First-principles data

Task: estimate the PBE+D3(BJ) result for AsSbSTe2 [R3m].
Answer: V/N 26.3 Å3/atom

Task: estimate the GW (G0W0 from PBE) result for AlBN₂ [Pmmn] (at a pressure of 6 GPa).
Answer: calculated smallest valence-to-conduction band gap at the same k-point 5.040 eV

Q: What does PET-OMat-S+D3(BJ) (machine-learned potential) give for HfSn₃Se₈ [P3̄m1] ((0001) biaxial strain, ε = -1.2%)?
A: The V/N is 25.1 Å3/atom.

Task: estimate the PBE result for Ge₃Si [P6̄m2] (+2% strain along [0001], no Poisson relaxation).
Answer: energy relative to the unstrained structure 4.251 meV/atom and axial stress under uniaxial loading (tensile positive) 2.754 GPa

Task: estimate the GLLB-SC result for Tl₃SbTe₃ [R3m] (applied [11̄00]–[0001] shear of +4.5%).
Answer: electron effective mass m* 0.23 m_0

Q: What does PBEsol give for TiNb₂N₃ [P3̄m1]?
A: The formation energy from the elements is -1.47 eV/atom.

Q: What does PBE give for Pr₂Cr₂₁C₆ [Fm3̄m]?
A: The formation energy from the elements is 0.18 eV/atom.

Q: What does PBE give for Fe2PtPd [P4/mmm] (-1% biaxial strain in the (100) plane)?
A: The V/N is 13.9 Å3/atom.